## ordered Ge<sub>0.5</sub>Si<sub>0.5</sub>F<sub>3</sub> in Fmmm, #69
r²SCAN+rVV10 results
gap slope with pressure: -53.5 meV/GPa
calculated gap slope with log volume: 1.00 eV
calculated least direct gap slope with log volume: 0.87 eV
hydrostatic bulk modulus: 18.6 GPa

## FrMoBr6 in C2/c
r²SCAN+U+rVV10 results
electron mass (along b): 1.1 m_e
electron mass (at 19° from a): 2.3 m_e
electron mass (at 19° from the normal to the ab plane): 3.7 m_e

## ordered Mg<sub>0.5</sub>Zn<sub>0.5</sub>Ga in P4/mmm, #123
r2SCAN results
reflectance (450 nm): 86 %
reflectance (550 nm): 86 %
reflectance (633 nm): 84 %
reflectance (650 nm): 85 %

## silver palladium titanium fluoride (AgPdTi<sub>2</sub>F<sub>11</sub>) in C2/m, #12
r2SCAN results
largest spin moment within a sphere: 1.45 μB